Computed values

optB88-vdW gives the (110) surface of tetragonal ordered Zr$_{2.5}$Ti$_{0.5}$Zn$_{2}$ (P4/mmm) (9.2 Å slab) (remark: doubtful: it includes the strain energy of another functional's geometry) a surface energy σ of 1.73 J m-2.
PET-OMat-S (machine-learned potential) gives rhombohedral CuMn$_{2}$GeO$_{6}$ (R3) an atomic volume of 10.5 Å3/atom.